Formula	Space group	Theory	Static dielectric constant κ	expt.
beta-manganese dioxide	-	PBEsol+U	24.0	static permittivity 12.8 (pyrolusite)
tetragonal mercurous bromide (HgBr)	I4/mmm	r2SCAN+rVV10	14.0	-
triclinic GaGeBr₅	P1̄	r2SCAN+D4	7.7	-
orthorhombic Ba₂FeO₄	Cmce	PBEsol+U	31.3	-